DFT results

KTlIn2Se4 (#97), temperature: 300 | r2SCAN+rVV10 | lattice contribution to the c-axis thermal conductivity at 300 K from Boltzmann transport theory at the r2SCAN level 1.91 W/mK
AgI (Fm-3m) | optB86b-vdW | formation enthalpy -0.2 eV/atom [experimental value: AgI (hexagonal, P63mc): formation enthalpy -14.9 kcal/mol]
MnTi2O6 (#136) | r2SCAN+U | volume per atom 10 Å³ per atom
Sc2GeO5 (#15) | DFT-r2SCAN | κ-weighted median phonon MFP (r2SCAN, BTE, 300 K) 82.1 nm | 4ph scattering rate Γ_4ph normalised by the total rate for heat-carrying modes at 300 K (BTE with r2SCAN force constants) 3.1 %
NbC6 (#166) | DFT-r2SCAN | formation enthalpy 0.7 eV/atom
half-Heusler ZrRhBi, (3 3 1) facet | DFT-r2SCAN (remark: may be polar) | surface energy σ 1.7 J m⁻²
V2Ir2Ge9 (#44) | DFT-r2SCAN | calculated Eg^dir 0.33 eV
Tl2TaNbO6 (R3) | DFT-HSE06 | calculated Eg^dir 4.37 eV | calculated Eg (with SOC) 3.67 eV | mass density 6.30 g/cm³ | ΔE vs. competing phases -6 meV atom⁻¹